Crystal  Space group  Case  Method  Remark  A_iso(²⁹Si) [MHz]  ²⁹Si anisotropic hyperfine parameter b (with A∥ = a + 2b) [MHz]
diamond cubic silicon  -  Cu interstitial defect, charge 0, spin 1/2, about Td symmetry, nucleus: Si with 4 Si at 2.35 to 2.36 Å, 9.73 Å from the atom with the most spin, mean of 12 alike  PBEsol on HSE06 geometries  probably depends on the cell's size; the isotropic part lacks core polarization  -3.25  -0.27
4H-silicon carbide  P6_3mc  Ag-on-Si substitution, 4H polytype, charge 0, spin 3/2, on the hexagonal site of Si, about C3v symmetry, nucleus: Si with 4 C at 1.85 to 1.89 Å, 3.13 Å from the atom with the most spin, mean of 3 alike  DD-PBE0 on HSE06 geometries  the isotropic part lacks core polarization  4.47  -0.34
hafnon (hafnium silicate)  -  La-on-Hf substitution neighboring a La-on-Hf substitution, charge 0, spin 1, about C1 symmetry, nucleus: Si with 4 O at 1.59 to 1.65 Å, 1.65 Å from the atom with the most spin  HSE06  the defect's images may have set the spin's place; the isotropic part lacks core polarization  12.6  -0.48
sinoite (disilicon dinitride oxide)  -  C-on-N substitution neighboring a B-on-Si substitution, charge -1, spin 1/2, about C1 symmetry, nucleus: Si with 1 O at 1.63 Å and 3 N at 1.70 to 1.74 Å, 4.2 Å from the atom with the most spin  DD-PBE0 on HSE06 geometries  the isotropic part lacks core polarization  -7.67  -0.67
h-boron nitride  P6_3/mmc  Si-on-B substitution neighboring a Si-on-B substitution, at the measured lattice, charge +1, spin 1/2, about C1 symmetry, nucleus: Si with 4 N at 1.65 to 1.93 Å, part of the defect, 2.81 Å from the atom with the most spin  DD-PBE0 on HSE06 geometries  the isotropic part lacks core polarization  2.78  -0.74
monoclinic ZrO2  P21/c  C on O's site next to Si on Zr's site, charge +3, spin 1/2, on the O site with 3 Zr at a mean 2.09 Å, about C1 symmetry, nucleus: Si with 4 O at 1.71 to 1.84 Å and 1 C at 1.85 Å, part of the defect, 1.85 Å from the atom with the most spin  DD-PBE0 on HSE06 geometries  the isotropic part lacks core polarization  -56.1  -5.46
α-quartz silica  P3_221  Zr-on-Si substitution neighboring a Hf-on-Si substitution, charge +1, spin 1/2, about C1 symmetry, nucleus: Si with 4 O at 1.59 to 1.63 Å, 3.53 Å from the atom with the most spin  r2SCAN on HSE06 geometries  the isotropic part lacks core polarization  4.30  -0.40
beta-silicon nitride  -  Hf-on-Si substitution neighboring a Hf-on-Si substitution, charge -1, spin 1/2, about C1 symmetry, nucleus: Si with 4 N at 1.68 to 1.74 Å, 3.24 Å from the atom with the most spin  PBEsol on HSE06 geometries  the isotropic part lacks core polarization  -8.09  -0.61